First-principles data

the reaction MoF6* → MoF5* + F* on Mo(321) precovered with 16.2 B per nm², 1.11 nm² cell | r²SCAN+rVV10//rev-vdW-DF2 (remark: the same calculation in rev-vdW-DF2 missed its lab check on clean surfaces' barriers; the surface itself rearranges; the search may have missed a lower arrangement of the layer; DFT didn't follow the whole path) | activation energy from the adsorbed reactant: 1.07 eV | saddle-point energy with respect to the gaseous reactant: -1.50 eV
conversion of adsorbed HCHO to adsorbed CH₂ plus adsorbed oxygen on Ir(111) covered beforehand by 1.9 hfac per nm², 1.61 nm² cell, hfac: hexafluoroacetylacetonate | optB88-vdW//rev-vdW-DF2 (remark: the same calculation in rev-vdW-DF2 missed its lab check on clean surfaces' barriers) | activation energy from the adsorbed reactant: 1.19 eV | transition-state energy relative to the separately adsorbed products: 1.23 eV
conversion of Rh(acac)(CO)₂* to co-adsorbed Rh(CO)₂* and acac* on Rh(111) covered beforehand with 6.4 CH₃ per nm², 1.57 nm² cell, acac: acetylacetonate | r²SCAN+rVV10//rev-vdW-DF2 (remark: the same calculation in rev-vdW-DF2 missed its lab check on clean surfaces' barriers; DFT didn't follow the whole path; the slab's lower magnetic state isn't used) | activation energy from the adsorbed reactant: 2.59 eV | change in transition-state energy from the clean surface, with both energies relative to the gas: 2.68 eV
the reaction Ru(dmbd)(CO)3* → Ru(CH3C(CH2)C(CH2)CH2)(CO)3* + H* on Al-terminated RuAl(100) precovered with 1.9 CH3CH(CH2)CH3 per nm², 1.61 nm² cell, dmbd: 2,3-dimethylbutadiene | RPBE//rev-vdW-DF2 (remark: DFT didn't follow the whole path; the reactant is unbound in this method, so this means little) | activation energy from the adsorbed reactant: 1.92 eV